Computed values

formula & symmetry & case & theory & remark & result \\
\hline
Cu$_6$InBi & Pmm2, #25 & +3% biaxial strain in the (001) plane & GGA-PBE & doubtful & longest distance from Cu to its first shell of neighbours 3.291 Å \\
Ag$_3$Cu$_3$Sn$_2$ & Amm2, #38 & +1% biaxial strain in the (010) plane & GGA-PBE & - & longest distance from Cu to its first shell of neighbours 3.194 Å; strain normal to the (010) plane -1.330 % \\
CsCuBr$_3$ & C222$_1$, #20 & -1% biaxial strain in the (010) plane & r²SCAN & - & longest distance from Cu to its first shell of neighbours 2.523 Å; strain normal to the (010) plane 0.501 % \\
Ag$_2$CuSn & Pmn2$_1$, #31 & -2.4% biaxial strain in the (001) plane & GGA-PBEsol & - & longest distance from Cu to its first shell of neighbours 3.041 Å; strain normal to the (001) plane 3.899 % \\
Re$_2$FeCu & Pmm2, #25 & -3.6% uniaxial strain along [001] & GGA-PBE & - & longest distance from Cu to its first shell of neighbours 2.730 Å; mean transverse strain 1.242 % \\
RuCo2Cu & Cm & -3% biaxial strain in the (100) plane & GGA-PBE & - & longest distance from Cu to its first shell of neighbours 2.661 Å \\
ordered CuIn$_{0.25}$Ga$_{0.75}$O$_2$ & C2/m, #12 & -1.6% biaxial strain in the (001) plane & DFT-LDA & - & longest distance from Cu to its first shell of neighbours 1.810 Å; strain normal to the (001) plane 1.831 % \\
Be$_3$Cu & C2/m, #12 & -2% biaxial strain in the (010) plane & DFT-LDA & - & longest distance from Cu to its first shell of neighbours 2.730 Å; strain normal to the (010) plane 2.739 % \\
RhCu$_3$ & Cmme, #67 & at 2 GPa & GGA-PBEsol & - & longest distance from Cu to its first shell of neighbours 3.084 Å; change in volume -1.064 % \\
InCu$_7$O$_4$ & C2/m, #12 & -3% biaxial strain in the (001) plane & r²SCAN & - & longest distance from Cu to its first shell of neighbours 1.847 Å \\
CuP2 & P21/c & +0.8% uniaxial strain along [010] & GGA-PBEsol & - & longest distance from Cu to its first shell of neighbours 2.438 Å \\
stranskiite (CuZn$_2$As$_2$O$_8$) & - & +0.75% biaxial strain in the (010) plane & GGA-PBEsol & - & longest distance from Cu to its first shell of neighbours 1.985 Å; strain normal to the (010) plane -0.786 % \\
LiCu$_3$Al$_4$O$_8$ & C2, #5 & -1% biaxial strain in the (010) plane & GGA-PBEsol & - & longest distance from Cu to its first shell of neighbours 1.916 Å; strain normal to the (010) plane 1.205 % \\
Cu$_4$Al$_3$ & C2/m, #12 & -1% biaxial strain in the (001) plane & r²SCAN & - & longest distance from Cu to its first shell of neighbours 2.711 Å; strain normal to the (001) plane 1.329 % \\
AgCu2Sn & Pmn21 & +1% biaxial strain in the (001) plane & GGA-PBEsol & - & longest distance from Cu to its first shell of neighbours 3.098 Å; strain normal to the (001) plane -0.949 % \\
Cu2SnS3 & Cc & -1% biaxial strain in the (001) plane & GGA-PBEsol & - & longest distance from Cu to its first shell of neighbours 2.288 Å; strain normal to the (001) plane 0.837 % \\
CuBiH$_4$ & Cmmm, #65 & at 4 GPa & rev-vdW-DF2 & - & longest distance from Cu to its first shell of neighbours 1.788 Å; change in volume -6.258 % \\
Cu$_2$CdSnO$_4$ & C2/m, #12 & -0.75% biaxial strain in the (001) plane & GGA-PBE & - & longest distance from Cu to its first shell of neighbours 1.866 Å; strain normal to the (001) plane 0.802 % \\
BaCuF$_4$ & Cmc2$_1$, #36 & +1% uniaxial strain along [100] & GGA-PBEsol & - & longest distance from Cu to its first shell of neighbours 2.208 Å \\
Pt2CuAl5 & Pm & +3% biaxial strain in the (010) plane & r²SCAN & - & longest distance from Cu to its first shell of neighbours 2.865 Å; strain normal to the (010) plane -5.092 % \\
AuCuIn & Cmcm, #63 & - & GGA-PBE & - & longest distance from Cu to its first shell of neighbours 2.850 Å \\
Cu$_4$CoNiSn$_2$ & Amm2, #38 & -2.4% uniaxial strain along [001] & GGA-PBE & - & longest distance from Cu to its first shell of neighbours 2.863 Å; mean transverse strain 0.809 % \\
CuSbS$_2$ & Pnma, #62 & +1% uniaxial strain along [001] & GGA-PBEsol & - & longest distance from Cu to its first shell of neighbours 2.289 Å; mean transverse strain -0.289 % \\
Cu2NiSn & Amm2 & +1% biaxial strain in the (001) plane & GGA-PBEsol & - & longest distance from Cu to its first shell of neighbours 2.964 Å; strain normal to the (001) plane -1.090 % \\
Pd3Cu & Cmmm & +0.8% biaxial strain in the (001) plane & GGA-PBEsol & - & longest distance from Cu to its first shell of neighbours 2.714 Å; strain normal to the (001) plane -0.690 % \\
PtCu$_3$ & C2/m, #12 & -2.25% biaxial strain in the (100) plane & r²SCAN & - & longest distance from Cu to its first shell of neighbours 2.671 Å; strain normal to the (100) plane 1.907 % \\
CuZn$_3$O$_4$ & C2/m, #12 & -0.5% biaxial strain in the (001) plane & DFT-LDA & - & longest distance from Cu to its first shell of neighbours 1.975 Å; strain normal to the (001) plane 0.595 % \\
Cu$_5$CoSn$_2$ & Pmm2, #25 & at 10 GPa & GGA-PBE & - & longest distance from Cu to its first shell of neighbours 2.904 Å; change in volume -6.790 % \\
CuCr$_2$S$_2$Te$_2$ & Cm, #8 & -1.5% biaxial strain in the (100) plane & GGA-PBEsol & - & longest distance from Cu to its first shell of neighbours 2.530 Å; strain normal to the (100) plane 1.589 % \\
KCu2NbSe4 & Ama2 & at 4 GPa & GGA-PBE & - & longest distance from Cu to its first shell of neighbours 2.414 Å; change in volume -12.74 % \\
Ni$_3$Cu$_3$Sn$_2$ & Pmm2, #25 & +0.5% biaxial strain in the (001) plane & GGA-PBE & - & longest distance from Cu to its first shell of neighbours 2.868 Å \\
Ru2IrCuAl4 & Pmmm & +2.25% biaxial strain in the (100) plane & GGA-PBE & - & longest distance from Cu to its first shell of neighbours 3.007 Å; strain normal to the (100) plane -1.666 % \\